Simulation summary

Crystal; System; Functional; Remark; Result
interstitial N at the Σ5 (210)[001] symmetric tilt grain boundary in fcc Cu; one N atom per 0.14 nm² of boundary, pulled along its normal at 0 K with the lateral lattice held, 30-site bicrystal 3.6 Å across at its narrowest with boundaries 12 Å apart, strain counted from the clean bicrystal's length; r²SCAN; a rearranged structure's, as it gave way in part first, so it may depend much on the loading steps; "distance between the Cu-N neighbours that the load stretches most (at the highest stress) 4.20 Å; largest empty-sphere radius at the maximum stress, measured to nuclear centers 2.4 Å; maximum sideways shift between adjacent atoms at the stress peak 1.6 Å"
(111) face of bare palladium; ordered monolayer of the thiol C10H5F17S (R-SH → RS* + ½ H2, R = 1H,1H,2H,2H-perfluorodecyl), 1-molecule cell, 2.54 molecules/nm²; BEEF-vdW on rev-vdW-DF2 geometries; "this kind of calculation missed its lab check; r2SCAN+rVV10's magnetism here may be an artefact; such changes were mostly too negative"; ΔWF upon coating -0.15 eV